amorphous ternary oxide containing indium and gallium in a mole ratio of 1 to 1, In atom (bonded to 5 O; 3.98 Å from the defect) at interstitial H (charge +1; as a hydroxyl; nearest metals Ga at 2.4 Å, In at 2.6 Å, In at 2.6 Å, In at 2.9 Å and In at 3.2 Å)
functional: LAK on r2SCAN geometries
remark: such values missed their lab check, which had only other elements; a learned potential made the glass
¹¹⁵In NMR quadrupolar coupling parameter C_Q: 261 MHz

otherwise hydrogen-covered (0001) face of 4H-SiC with bilayer steps, reaction CH3* + H* → CH4(g) (recombinative desorption) at two neighbouring atoms of a step's edge (C-CH3 and C-H), periodic surface cell, 2.62 nm²
functional: HSE06-D3(BJ)//r2SCAN+rVV10
remark: r2SCAN+rVV10 missed its lab check on barriers; a higher saddle may lie on the way; a spin crossing wasn't calculated; the saddle covers only part of the step
energy barrier: 3.78 eV

α-cristobalite SiO2(101) surface with 4.9 single silanols/nm², etch step (*O)2SiF2 + PF3(g) → (*O)SiF3 + *OPF2 (PF3 breaking the Si-O back bond; once the site has reacted with 1 HF), supercell cross-section 1.63 nm²
functional: r2SCAN+rVV10
zero-point contribution to the activation barrier measured from the adsorbed reactant: 0.00 eV
transition-state ZPVE relative to that of the separated reactants: 0.01 eV
zero-point energy correction to the adsorption energy prior to reaction: 0.01 eV
zero-point energy correction to the reaction energy relative to the separated reactants: 0.04 eV

monoclinic HfO2 (P21/c), Mo_Hf, μ_tot(q = -3) = 1 μB, μ_tot(q = -4) = 0 μB, q = -3 in a metastable atomic configuration
functional: DFT-r2SCAN
remark: one charge is never the lowest (negative U); one charge would lose its carrier to a band; such values missed their lab check
energy released on relaxing charge state -3 from the equilibrium geometry of charge state -4 to its own: 0.86 eV
Huang–Rhys factor S for relaxation in charge state -3 from the geometry of charge state -4: 27
energy of the effective phonon mode at charge -3, 1D configuration coordinate for the -3/-4 transition: 25 meV
energy released on relaxing charge state -4 from the equilibrium geometry of charge state -3 to its own: 0.77 eV
Huang–Rhys factor S for relaxation in charge state -4 from the geometry of charge state -3: 22
energy of the effective phonon mode at charge -4, 1D configuration coordinate for the -3/-4 transition: 26 meV